DFT results

crystal & system & method & remark & result \\
\hline
alpha-quartz germanium oxide & Al(Ge)-P(Ge) complex, charge +1, spin 1/2, about C1 symmetry, nucleus: O with 1 Al at 1.69 Å and 1 Ge at 1.72 Å, 2.73 Å from the atom with the most spin & HSE06 & HSE06, which gave the structure, may spread the hole too far & p-orbital spin population in the atom's PAW sphere 0.050 electrons \\
a-InGaZnO₄ (cooling rate 3 K/ps) & O atom (bonded to 1 In and 2 Ga; 2.58 Å from the defect) at an O vacancy with one H 2.9 Å away (charge -1; as H on metal; the missing O was bonded to 3 In; the metals nearest to the vacant site are In at 1.9 Å, In at 1.9 Å, In at 2.0 Å, Zn at 2.9 Å and Ga at 3.5 Å) & LAK on r2SCAN geometries & such values missed their lab check; a learned potential made the glass; metals trap two of the electrons, and in HSE06 such forms are almost never as stable as charge +1; includes a lasting rearrangement of the glass & oxygen-17 quadrupolar coupling C_Q 5.73 MHz \\